Computed values

## hafnium zirconate (HfZrO4) in Pc, #7, Ta_Hf-O_i complex, polar orthorhombic phase, alternating Hf/Zr (001) layers, charge state +1, O site coordinated by 2 Zr (2.04–2.16 Å) and 1 Hf (2.13 Å)
r2SCAN meta-GGA results
Bader charge on a single O atom at 0.9 Å from the defect centre: -0.68 e
Bader charge on a single O atom at 1.5 Å from the defect centre: -0.70 e
Bader charge on a single O atom at 1.9 Å from the defect centre: -1.33 e
Bader charge on a single O atom at 2.0 Å from the defect centre: -1.30 e
Bader charge on a single O atom at 2.5 Å from the defect centre: -1.29 e
Bader charge on a single O atom at 2.6 Å from the defect centre: -1.25 e